Simulation summary

V4MnNiIrSn [Pmm2]; DFT-r2SCAN; mean atomic volume: 14.2 Å³ per atom
Au₃IrOF₄ [P1̄, triclinic]; r²SCAN+rVV10; mean atomic volume: 14.5 Å³ per atom
Co₂Fe₆V₃O₁₆(PO₄) [C2, monoclinic]; r²SCAN+U; mean atomic volume: 11.9 Å³ per atom
Ti₃BO [Cmcm, orthorhombic]; DFT-r2SCAN; mean atomic volume: 11.5 Å³ per atom
Fe₃Ga₂ [R3̄m, rhombohedral]; DFT-r2SCAN; mean atomic volume: 13.7 Å³ per atom
BaSrHf₂N₄ [P2₁/m, monoclinic]; DFT-r2SCAN; mean atomic volume: 17.3 Å³ per atom
BiSc₂O₅ [Immm, orthorhombic]; r²SCAN+rVV10; mean atomic volume: 13.8 Å³ per atom
LiCrTaS₃ [Cm, monoclinic]; r²SCAN+rVV10; mean atomic volume: 15.7 Å³ per atom
CoBeB [P2₁/m, monoclinic]; DFT-r2SCAN; mean atomic volume: 7.7 Å³ per atom
Au₂SnMoS₆ [P1, triclinic]; r²SCAN+rVV10; mean atomic volume: 22.4 Å³ per atom
PtOF₂ [P2₁/c, monoclinic]; r²SCAN+rVV10; mean atomic volume: 11.5 Å³ per atom
Ta₂Se₅ [C2/m, monoclinic]; r²SCAN+rVV10; mean atomic volume: 21.6 Å³ per atom
Sc₃AsO₆ [R3̄, rhombohedral]; r²SCAN+rVV10; mean atomic volume: 13.1 Å³ per atom
Zn₃CrN₄ [I4̄2m, tetragonal]; DFT-r2SCAN; mean atomic volume: 11.2 Å³ per atom
Li₂CoTa₃S₇ [Pm, monoclinic]; r²SCAN+rVV10; mean atomic volume: 16.9 Å³ per atom
AgMn₂AlTe₄ [C2, monoclinic]; r²SCAN+rVV10; mean atomic volume: 28.6 Å³ per atom
MnFeSc₂O₆ [P31m, trigonal]; r²SCAN+U; mean atomic volume: 11.1 Å³ per atom
Ti₄CoIr [P4₂/mmc, tetragonal]; DFT-r2SCAN; mean atomic volume: 14.8 Å³ per atom
Ir2MoO6 [P42/mnm]; DFT-r2SCAN; mean atomic volume: 10.9 Å³ per atom
Bi2IrO5 [P2/c]; r²SCAN+rVV10; mean atomic volume: 14.8 Å³ per atom
CmCr2Si2C [P4/mmm]; DFT-r2SCAN; mean atomic volume: 14.2 Å³ per atom
Pd₂PtCuHg₂ [P3m1, trigonal]; DFT-r2SCAN; mean atomic volume: 16.2 Å³ per atom
La₃Hf₄N₃ [P312, trigonal]; DFT-r2SCAN; mean atomic volume: 20.5 Å³ per atom
MgBeSi₂N₄ [I4̄, tetragonal]; r²SCAN+rVV10; mean atomic volume: 9.4 Å³ per atom
SmScS₃ [Cmcm, orthorhombic]; r²SCAN+rVV10; mean atomic volume: 21.0 Å³ per atom
Ga₂TiO₂ [P1̄, triclinic]; DFT-r2SCAN; mean atomic volume: 14.3 Å³ per atom
Ga₂RuO₆ [P321, trigonal]; DFT-r2SCAN; mean atomic volume: 10.3 Å³ per atom
TaNb2O5 [P-1]; DFT-r2SCAN; mean atomic volume: 13.1 Å³ per atom
Nb₂SiO₇ [C2, monoclinic]; r²SCAN+rVV10; mean atomic volume: 12.2 Å³ per atom
Cr₂TiNb₁₆VO₁₄ [P4/mmm, tetragonal]; DFT-PBEsol; mean atomic volume: 12.4 Å³ per atom
Cu₄Si₃ [I4/mmm, tetragonal]; DFT-r2SCAN; mean atomic volume: 12.7 Å³ per atom
MgHfMn₂ [Cm, monoclinic]; DFT-r2SCAN; mean atomic volume: 17.9 Å³ per atom